Computed values

According to DFT (r2SCAN), the ScHfIr₂ (1 1 0) surface (space group No. 123) (4.4 Å slab) (remark: doubtful) has a density of states within about 0.2 eV of the Fermi level of 0.585 states/eV per atom.